Simulation summary

[r2SCAN+rVV10 with HSE06 band edges] I-42d ZnSnAs2(110) on Fm-3m Cs2PtCl6(110): valence offset (film less substrate) = 2.07 eV, conduction offset (film less substrate) = -0.445 eV
[r2SCAN+rVV10] hexagonal PdTe(10-10)/cubic CdTe(110) stack: shortest distance across = 2.91 Å, interface dipole = 0.263 eV